DFT results

Calculations on ordered Sn₀.₂₅Ge₀.₂₅Si₀.₅O₂ in Imm2, #44 with mBJ yield a computed E_gap of 4.46 eV.